Compound & Symmetry & System & Theory & Remark & Result \\
\hline
HfZrO4 & Pc & C on O's site next to N on O's site, polar orthorhombic phase, Hf and Zr in alternate (001) planes, charge 0, spin 1/2, on the O site with 2 Hf and 2 Zr at a mean 2.19 Å and the O site with 2 Hf and 2 Zr at a mean 2.19 Å, about C1 symmetry, nucleus: Hf with 6 O at 2.07 to 2.22 Å and 1 C at 2.38 Å, 2.38 Å from the atom with the most spin & DD-PBE0 on HSE06 geometries & - & net spin on the atom (in its Voronoi cell) 0.058 electrons \\
AlN & - & defect pair of a gallium-for-aluminum substitution and a zirconium-for-aluminum substitution, charge 0, spin 1/2, about Cs symmetry, nucleus: Al with 4 N at 1.85 to 1.90 Å, 3.21 Å from the atom with the most spin, mean of 2 alike & PBEsol on HSE06 geometries & - & net spin on the atom (in its Voronoi cell) 0.008 electrons \\
4H-CSi & - & defect pair of a magnesium-for-silicon substitution and a phosphorus-for-carbon substitution, 4H polytype, charge 0, spin 1/2, on the quasi-cubic site of C and the quasi-cubic site of Si, about Cs symmetry, nucleus: Si with 3 C at 1.86 to 1.88 Å and 1 P at 2.15 Å, 5.21 Å from the atom with the most spin & HSE06 & - & net spin on the atom (in its Voronoi cell) 0.012 electrons; net s spin on the atom (in its PAW sphere) 0.001 electrons; net p spin on the atom (in its PAW sphere) 0.006 electrons; net d spin on the atom (in its PAW sphere) 0.001 electrons \\
alpha-Al2O3 & R-3c & La on Al's site next to interstitial O, charge +2, spin 1, about C1 symmetry, nucleus: La with 11 O at 2.11 to 3.06 Å, part of the defect, 4.18 Å from the atom with the most spin & HSE06 & - & net spin on the atom (in its Voronoi cell) 0.021 electrons; net s spin on the atom (in its PAW sphere) 0.002 electrons; net p spin on the atom (in its PAW sphere) 0.013 electrons; net d spin on the atom (in its PAW sphere) 0.006 electrons; net f spin on the atom (in its PAW sphere) 0.002 electrons \\
monoclinic HfO2 & P21/c, No. 14 & defect pair of an aluminum-for-hafnium substitution and a copper interstitial defect, charge +1, spin 1/2, about C1 symmetry, nucleus: Hf with 7 O at 2.04 to 2.22 Å, 3.88 Å from the atom with the most spin & r2SCAN on HSE06 geometries & - & net spin on the atom (in its Voronoi cell) 0.003 electrons \\
GaP & - & niobium-for-gallium substitution, charge +1, spin 1/2, about D2d symmetry, nucleus: Ga with 4 P at 2.35 to 2.38 Å, 3.91 Å from the atom with the most spin, mean of 8 alike & HSE06 & - & net spin on the atom (in its Voronoi cell) 0.014 electrons; net s spin on the atom (in its PAW sphere) 0.006 electrons; net p spin on the atom (in its PAW sphere) 0.010 electrons \\
GaN & - & defect pair of a cadmium-for-gallium substitution and a manganese-for-gallium substitution, charge -1, spin 2, about Cs symmetry, nucleus: Mn with 4 N at 1.87 to 2.01 Å, part of the defect and with the most spin & r2SCAN on HSE06 geometries & - & net spin on the atom (in its Voronoi cell) 3.711 electrons \\
GaInO4Zn & P2/m, No. 10 & cobalt-for-gallium substitution, Ga and Zn ordered in rows, charge -1, spin 3/2, about Cs symmetry, nucleus: Ga with 5 O at 1.85 to 2.20 Å, 3.31 Å from the atom with the most spin, mean of 2 alike & HSE06 & - & net spin on the atom (in its Voronoi cell) 0.003 electrons; net s spin on the atom (in its PAW sphere) 0.001 electrons; net p spin on the atom (in its PAW sphere) 0.001 electrons; net d spin on the atom (in its PAW sphere) 0.001 electrons \\
Si & - & defect pair of a substitutional gold atom and a substitutional sulfur atom, charge 0, spin 1/2, about Cs symmetry, nucleus: Si with 4 Si at 2.36 to 2.37 Å, 3.8 Å from the atom with the most spin, mean of 2 alike & PBEsol on HSE06 geometries & - & net spin on the atom (in its Voronoi cell) 0.041 electrons \\
rutile O2Sn & - & defect pair of a gallium-for-tin substitution and a vacancy on the oxygen sublattice, charge +2, spin 1/2, about Cs symmetry, nucleus: Sn with 6 O at 2.04 to 2.08 Å, 4.7 Å from the atom with the most spin & HSE06 & - & net spin on the atom (in its Voronoi cell) 0.000 electrons \\
cubic O3Y2 & - & defect pair of a zirconium-for-yttrium substitution and a vacancy on the oxygen sublattice, charge 0, spin 1/2, on the Y site with 6 O at a mean 2.28 Å, about C1 symmetry, nucleus: Y with 5 O at 2.23 to 2.32 Å, 4.3 Å from the atom with the most spin & r2SCAN on HSE06 geometries & - & net spin on the atom (in its Voronoi cell) 0.096 electrons \\
cubic diamond (C) & - & substitutional gold atom, charge 0, spin 3/2, about Td symmetry, nucleus: Au with 4 C at 1.91 Å, part of the defect and with the most spin & HSE06 & - & net spin on the atom (in its Voronoi cell) 0.638 electrons; net s spin on the atom (in its PAW sphere) -0.020 electrons; net p spin on the atom (in its PAW sphere) 0.453 electrons; net d spin on the atom (in its PAW sphere) 0.355 electrons \\
Ge & - & defect pair of a lattice vacancy and a hydrogen interstitial defect, at the measured lattice, charge -2, spin 1/2, about Cs symmetry, nucleus: Ge with 4 Ge at 2.45 to 2.49 Å, 4.31 Å from the atom with the most spin, mean of 2 alike & DD-PBE0 on HSE06 geometries & probably depends on the cell's size; sensitive to the k-mesh & net spin on the atom (in its Voronoi cell) 0.033 electrons \\
α-quartz SiO2 & P3221 & Mg on Si's site next to Mg on Si's site, charge -1, spin 1/2, about C1 symmetry, nucleus: Si with 4 O at 1.60 to 1.70 Å, 2.63 Å from the atom with the most spin & r2SCAN on HSE06 geometries & - & net spin on the atom (in its Voronoi cell) 0.002 electrons \\
zircon-type HfO4Si & - & antimony-for-hafnium substitution, charge 0, spin 1/2, about D2d symmetry, nucleus: Si with 4 O at 1.62 Å, 3.01 Å from the atom with the most spin, mean of 2 alike & HSE06 & this charge is never the stable one & net spin on the atom (in its Voronoi cell) 0.004 electrons; net d spin on the atom (in its PAW sphere) 0.004 electrons \\
zinc-blende SiGe & F-43m & Cr on Si's site, an ordered alloy, charge -1, spin 3/2, about C3v symmetry, nucleus: Si with 4 Ge at 2.37 to 2.40 Å, 4.07 Å from the atom with the most spin, mean of 3 alike & DD-PBE0 on HSE06 geometries & may be spin-contaminated & net spin on the atom (in its Voronoi cell) 0.018 electrons \\
beta-N4Si3 & - & defect pair of a boron-for-silicon substitution and antisite silicon on the nitrogen sublattice, charge +1, spin 1/2, on the N site with 3 Si at a mean 1.73 Å, about C1 symmetry, nucleus: Si with 3 N at 1.70 to 1.73 Å and 1 Si at 2.21 Å, 2.21 Å from the atom with the most spin & HSE06 & - & net spin on the atom (in its Voronoi cell) 0.026 electrons; net s spin on the atom (in its PAW sphere) 0.003 electrons; net p spin on the atom (in its PAW sphere) 0.008 electrons; net d spin on the atom (in its PAW sphere) 0.003 electrons \\
hexagonal La2O3 & - & defect pair of an yttrium-for-lanthanum substitution and a vacancy on the oxygen sublattice, charge -1, spin 1/2, on the O site with 6 La at a mean 2.73 Å, about C1 symmetry, nucleus: La with 7 O at 2.31 to 2.76 Å, 6.74 Å from the atom with the most spin & PBEsol on HSE06 geometries & this charge is never the stable one; the defect's images may have set the spin's place & net spin on the atom (in its Voronoi cell) 0.009 electrons \\
AsGa & - & manganese-for-gallium substitution, charge 0, spin 2, about C3v symmetry, nucleus: Ga with 4 As at 2.43 to 2.46 Å, 4.04 Å from the atom with the most spin, mean of 6 alike & PBEsol on HSE06 geometries & - & net spin on the atom (in its Voronoi cell) 0.016 electrons \\
monoclinic ZrO2 & P21/c & Nb on Zr's site next to Sr on Zr's site, charge -2, spin 1/2, about C1 symmetry, nucleus: Nb with 7 O at 1.94 to 2.29 Å, part of the defect and with the most spin & r2SCAN on HSE06 geometries & - & net spin on the atom (in its Voronoi cell) 0.710 electrons \\
InP & - & defect pair of a selenium-for-phosphorus substitution and a vacancy on the indium sublattice, charge -1, spin 1/2, about Cs symmetry, nucleus: In with 4 P at 2.53 to 2.60 Å, 6.39 Å from the atom with the most spin, mean of 2 alike & r2SCAN on HSE06 geometries & - & net spin on the atom (in its Voronoi cell) 0.007 electrons \\